Calculated properties

With PBEsol (partly with r2SCAN force constants) + T-matrix, we obtain for As on In's site in zinc-blende InP (space group F-43m) (charge +1, 1 unpaired electron) (remark: not checked against measurements; the defect's scattering is probably a little low; a charged defect's resonance can depend on the cell's size; leaves out scattering by the defect's spin or reorientation; from a small supercell, whose images affect the defect strongly) a lowest phonon scattering resonance frequency (sharp or broad) from phase-shift analysis of 2.7 THz.
With r2SCAN + T-matrix, we obtain for Hf on C's site in 3C-SiC (space group F-43m) (charge +2, Hf relaxed off the site, like an interstitial beside a vacancy) (remark: not checked against measurements; the defect's scattering is probably a little low; a charged defect's resonance can depend on the cell's size) a lowest phonon scattering resonance frequency (sharp or broad) from phase-shift analysis of 3.8 THz.
With r2SCAN + T-matrix, we obtain for a substitutional manganese atom in cubic diamond (C) (defect charge of -1) (remark: not checked against measurements) a lowest phonon scattering resonance frequency (sharp or broad) from phase-shift analysis of 9.0 THz.
With r2SCAN + T-matrix, we obtain for a Fe_In center in bixbyite indium oxide (space group No. 206) (In(S6) site, +2 charge state, 3 unpaired electrons) (remark: not checked against measurements; the defect's scattering is probably a little low; a charged defect's resonance can depend on the cell's size; leaves out scattering by the defect's spin or reorientation; the change in the bonds probably reaches beyond the atoms calculated) a lowest phonon scattering resonance frequency (sharp or broad) from phase-shift analysis of 3.2 THz.